Y$_3$Ag$_2$In (space group P4/mmm) by r2SCAN+SOC => density of states within about 0.2 eV of the Fermi level 0.640 states/eV per atom
Mg$_2$YAg, (110)-oriented film, approx. thickness 7 Å, Hg instead of the outermost Mg by optPBE-vdW => density of states within about 0.2 eV of the Fermi level 0.793 states/eV per atom
RhCo$_4$ (space group R$\bar{3}$m) by GGA-PBEsol => density of states within about 0.2 eV of the Fermi level 1.265 states/eV per atom, spin polarisation near the Fermi level -39.96 %, shear modulus (Hill average) 117.8 GPa, Young's modulus (Hill average) 303.1 GPa, elastic constant C11 429.6 GPa, elastic constant C12 156.3 GPa
Ni3Cu7 (space group C2/m), (010) surface, 3.5 Å film by GGA-PBEsol => density of states within about 0.2 eV of the Fermi level 1.092 states/eV per atom
Fe$_2$Co$_3$Ge (space group P$\bar{3}$m1), (10$\bar{1}$0) slab, slab thickness = 10.3 Å by HSE => density of states within about 0.2 eV of the Fermi level 0.173 states/eV per atom, spin polarisation near the Fermi level 28.96 %, largest spin moment on one atom 3.312 μB
Hf$_3$TaSe$_8$ (space group P2/m), isolated sheet, 2 monolayers by r2SCAN+D3(BJ) => density of states within about 0.2 eV of the Fermi level 0.291 states/eV per atom
NbWMo (space group I4mm), (100) slab, slab thickness = 11.1 Å by r2SCAN+SOC => density of states within about 0.2 eV of the Fermi level 0.814 states/eV per atom
VGa$_3$ (space group I4/mmm), (100) slab, slab thickness = 3.7 Å by HSE => density of states within about 0.2 eV of the Fermi level 0.446 states/eV per atom, largest spin moment on one atom 2.713 μB
WCu4Al3 (space group P4/mmm), (110) surface, 3.9 Å film by HSE => density of states within about 0.2 eV of the Fermi level 0.297 states/eV per atom
RhCoNiAl$_3$ (space group P4mm) by BEEF-vdW => density of states within about 0.2 eV of the Fermi level 0.402 states/eV per atom, spin polarisation near the Fermi level 16.34 %, largest spin moment on one atom 0.499 μB
Ni$_2$Si (space group P$\bar{6}$2m), (10$\bar{1}$0) slab, slab thickness = 16.6 Å by GGA-PBEsol => density of states within about 0.2 eV of the Fermi level 0.488 states/eV per atom
Sc$_3$PtGa$_5$ (space group P$\bar{6}$2m), (10$\bar{1}$0) slab, slab thickness = 22.9 Å by r2SCAN+SOC => density of states within about 0.2 eV of the Fermi level 0.338 states/eV per atom
ScAuZnIn (space group F$\bar{4}$3m) by WC (remark: doubtful) => density of states within about 0.2 eV of the Fermi level 0.368 states/eV per atom, mean Fermi velocity 7.172 10⁵ m/s
Ir$_3$Pt (space group P4/mmm), (110) slab, slab thickness = 5.8 Å by SG4 => density of states within about 0.2 eV of the Fermi level 1.317 states/eV per atom
Mn2Fe2Co (space group R3m) by GGA-PBEsol => density of states within about 0.2 eV of the Fermi level 1.544 states/eV per atom, shear modulus (Hill average) 167.9 GPa, Young's modulus (Hill average) 426.7 GPa, elastic constant C11 572.9 GPa, elastic constant C12 211.6 GPa, elastic constant C13 146.9 GPa
V$_2$WRh (space group P4/mmm), (110) slab, slab thickness = 8.6 Å by vdW-DF2 => density of states within about 0.2 eV of the Fermi level 1.042 states/eV per atom